Computed values

## gaseous Cr(CO)4(SMe2), name: tetracarbonyl(dimethyl sulfide)chromium
ωB97M-V//ωB97X-D3(BJ) results
ΔE_relax (anion, neutral geometry → anion geometry): -0.17 eV